Calculated properties

crystal, space group, system, functional, remark, result
aqueous cleavage of the Ge-O bond of GeH(GeH3)2-OH (a cluster model of germanium) by HF2⁻, -, "3 further explicit waters, etchant at 1 mol/L, an alternative to the lowest path found, associative path", ωB97M-V/SMD//B3LYP-D4, "this method missed its lab check; rough, as a constrained structure stands in for a saddle", Δ‡G at 25 °C (greatest increase from the reactants or any preceding local minimum) 52.8 kJ/mol
CF₃C(O)₂CHC(CF₃)O adsorbed on the Rh (211) facet, -, -, RPBE//rev-vdW-DF2, the same calculation in rev-vdW-DF2 missed its lab check, ΔE_f [H₂O(g)/CH₄(g)/HF(g)/H₂(g) reference] 13.04 eV
substitutional aluminum at the Hf site in the 180° polarization domain wall lying on (010) in Pca2_1 Hf₀.₅Zr₀.₅O₂, -, "with the tetragonal pattern kept and the polar layers in register, cations ordered in planes that alternate along c, at +1% biaxial strain across the polar axis, charge -1, defect at (0, 0, 0) of the non-polar parent's cell, one defect per 53 Å² of wall, wall moving with oxygen staying in its cation tetrahedron", LDA on r²SCAN+rVV10 geometries, "not checked against measurements; the wall slides freely from some places; uncorrected for its images' field, which can attract the wall", "highest overall energy barrier for domain-wall motion past the defect in the easier direction 0.526 eV; overall energy barrier for the domain wall to pass the defect, harder direction 0.527 eV"
reaction cyclo[CH(Si)CHCHCHCH]* → (Cp)* + Si* on Ni-terminated δ-Ni2Si(100) (axes b < a < c), -, -, rev-vdW-DF2, -, "stretched Si-C bond length in the TS geometry (bond breaking) 2.94 Å; ν‡ (magnitude of the imaginary frequency, fixed slab) 39 cm⁻¹; q_Bader(ads) at the TS -0.02 e; ZPE correction to E_a,fwd -0.04 eV"
substitutional Cu on Si sites at the Σ11 (113)[1-10] symmetric tilt grain boundary of fluorite-type NiSi₂, -, one solute atom per 0.72 nm², RPBE, not checked against measurements, "Rice-Wang ΔW_sep per solute, most favorable free-surface site on either side of the fracture (< 0 embrittling) 0.46 eV"
"fluorinated monoclinic HfO2(-111), with 18.3 F per nm²", -, "one impact of a neutral 35 eV Ar atom, incident along the normal, aimed at a point 0.1 Å from the highest Hf atom, on a line that passes 0.54 Å from F 1.8 Å above the top and 0.10 Å from Hf at the top, slab at 0 K, at the moment of the greatest force on the projectile", PBEsol on r²SCAN geometries, "not checked against measurements; one trajectory, not a mean", system potential energy measured from that of the unperturbed target and the free projectile 11.61 eV
process HF + SiH(GeH₃)(SiH₃)₂ → SiHF(GeH₃)(SiH₃) + SiH₄ in the aqueous phase, -, "undissociated molecules at 1 mol/L in pure water, no explicit solvent", ωB97M-V/SMD//B3LYP-D4, checked against only a few measurements; the continuum hydrates HF too weakly, ΔG of reaction (25 °C) -94.2 kJ/mol; electronic energy of reaction -85.6 kJ/mol
amorphous InGaZnO4 (cooled at 270 K/ps), -, "O atom (bonded to 2 In and 1 Zn; 3.08 Å from the defect) at an O vacancy holding two H (charge 0; as two H on metals; the missing O was bonded to 3 Zn; nearest metals Zn at 1.6 Å, Zn at 2.1 Å, Zn at 2.3 Å, Zn at 3.1 Å and In at 3.7 Å)", r2SCAN, such values missed their lab check; a learned potential made the glass, ¹⁷O quadrupole coupling C_Q (eQV_zz/h) 3.59 MHz; asymmetry parameter of the nuclear quadrupole interaction 0.79
gaseous SiF3(OEt), -, name: ethoxytrifluorosilane, r²SCAN-D4//ωB97X-D3(BJ), not checked against measurements; the ion is at best metastable, first VDE of the corresponding monoanion 1.80 eV
NH on NH-precovered Ru(0001) (precoverage 9.8 nm⁻²), -, 1.02 nm² cell, rev-vdW-DF2, -, q_Bader(ads) -0.62 e; change in work function due to adsorption -0.23 eV; highest harmonic wavenumber of the adsorbate 3303 cm⁻¹
C, Fd-3m, interstitial Fe, HSE06, a lower state may be missing; this method missed its lab check on levels, "zero-phonon transition energy for hole capture by the q = -1 defect 3.55 eV; lattice reorganization energy λ (h⁺ capture, initial q = -1) 0.14 eV; mean phonon energy ħω for hole capture at q = -1 92 meV; lower bound on the Huang–Rhys factor S for hole capture in charge state -1 1.5; classical barrier for nonradiative hole capture in charge state -1 21.32 eV; peak photon energy emitted if hole capture by the -1 charge state is radiative 3.42 eV"
gaseous Ga(O2CH)2⁺, -, "singlet, cation of: bis(formato)gallium", ωB97X-D3(BJ), -, zero point energy (ZPE) 1.346 eV
[Ga(H₂O)₆]3+ = [Ga(OH)(H₂O)₅]2+ + H+ (aqueous), -, -, ωB97M-V/SMD//B3LYP-D4 with no outer waters and a literature proton hydration energy, this method missed its lab check; the method's mean absolute error on like measurements is 4.1 log units, pKa (25 °C) -4.7; standard reaction Gibbs energy at 25 °C -26.8 kJ/mol
Se at the Σ5 (210)[001] symmetric tilt grain boundary in fcc Cu, -, "most stable site, one solute atom per 0.86 nm²", r2SCAN, -, d_min(Se-Cu) at the Se solute 2.29 Å; atoms-in-molecules (AIM) charge of the Se solute atom -0.58 e; Se solute Voronoi volume 13.0 Å³
cyclo[C(CH2CH3)CH2CH2CHCH] adsorbed on Al/Ir-terminated IrAl(110), -, -, rev-vdW-DF2, -, "q_Bader(ads) -0.30 e; adsorbate-induced work function change, one adsorbate per 1.02 nm² -0.85 eV; highest harmonic wavenumber of the adsorbate 3066 cm⁻¹"
"SiOCN (amorphous, 11 at% H, model formula Si₄₀O₄₀N₁₈C₁₀H₁₄)", -, "reaction Si-C + H2 → Si-H + H-C of one molecule with one Si-C bond, at one 1.93 Å bond picked as typical, with the attacked Si bonded to 1 O, 1 N and 2 C, and the leaving C to 4 Si at angles of 102°, 107° and 113° to the bond", r²SCAN on r²SCAN+rVV10 geometries, the same calculation in r2SCAN+rVV10 missed its lab check on reaction energies; the glass is a bond-switching model, energy of the product minus that of the free molecule plus the empty glass 1.23 eV